{"compound": "α-cristobalite SiO2(101) surface with 4.9 single silanol groups per nm²", "system": "loss peak (mostly the C-H stretch of CH bonded to two C and Ru) in the infrared difference spectrum (after less before, reacting groups only, field normal to the surface, 20 cm-1 line width) of the step O-Ru(C5H5)* + H2O → O-Ru(OH)* + CpH (earlier: RuCp2 binds at O-H and loses Cp as CpH), 1.6 nm² surface cell", "method": "r²SCAN+rVV10", "remark": "such values missed their lab check in r2SCAN+rVV10; the product may have lower forms", "harmonic wavenumber [1/cm]": 3216}